Simulation summary

CaSnC2O6 (R-3, rhombohedral), -1.5% isotropic strain within the (0001) plane | GGA-PBEsol | average electron effective mass 1.09 m_0
NiPbH6 (R-3m, rhombohedral) | optB88-vdW | average electron effective mass 0.38 m_0
CaNi3SiGe3O12 (R-3) | GGA-PBEsol (remark: doubtful: the cell isn't fully relaxed) | average electron effective mass 3.80 m_0
BaSi7P10 (P1), -0.8% biaxial strain in the (001) plane | r²SCAN | average electron effective mass 0.34 m_0